Computed values

According to PET-MAD-S 1.6 (machine-learned potential), B3 BeTe has an energy relative to the wurtzite structure of -13.63 meV/atom.